| crystal | symmetry | theory | resistivity × MFP, worst axis [×10⁻¹⁶ Ω m²] |
|---|---|---|---|
| Ru6Nb7B8 | P6/m | DFT (r2SCAN) | 43.0 |